* interstitial O near the interface of SiO2 on 4H-SiC(11-20), 0.4 Å into the amorphous SiO2 from interface 2, bonded to 1 C + 2 Si at charge 0, bonded to 2 Si at charge -2, Fermi level at the VBM of 4H-SiC, against O2 molecules: HISS (remark: one site in one model; not checked against measurements) defect formation energy in charge state 0 0.63 eV
* nitrogen substituting for oxygen in amorphous indium zinc oxide with In:Zn = 5:1, O site with O–In bonds of 2.04, 2.07 and 2.11 Å before defect formation, ε_F at the CBM, μ = ½E(N2) and ½E(O2): DFT (r2SCAN) (remark: a learned potential made the glass; not checked against measurements, and a related check on crystals missed; one site in one model; includes a lasting rearrangement of the glass) formation energy in charge state -1 4.90 eV
* Pt(CH3)F5 adsorbed on Pt(111): RPBE//rev-vdW-DF2 (remark: the same calculation in rev-vdW-DF2 missed its lab check) E_f (vs. Pt(s), CH4(g), HF(g), H2(g)) 5.57 eV
* CH3CCCCH2_ad on the RhAl(110) facet terminated by both Al and Rh in the presence of 15.8 preadsorbed aluminum atoms per nm², simulation cell of 1.01 nm² in the surface plane: optB88-vdW//rev-vdW-DF2 (remark: the same calculation in rev-vdW-DF2 missed its lab check on clean surfaces; the surface itself rearranges) E_form using CH4 gas and H2 gas as references 5.63 eV, adsorption energy penalty vs. the clean surface (positive = weaker binding) -0.22 eV